Computed values

Crystal	Case	Method	e²qQ/h for ⁶⁹Ga [MHz]	Local spin population from Voronoi analysis [electrons]
hexagonal GaN	complex of a substitutional manganese impurity at the gallium site and a substitutional arsenic impurity at the nitrogen site, charge +2, spin 1, about C3v symmetry, nucleus: Ga with 3 N at 1.92 Å and 1 As at 2.32 Å, 3.8 Å from the atom with the most spin, mean of 3 alike	DD-PBE0 on HSE06 geometries	24.6	0.004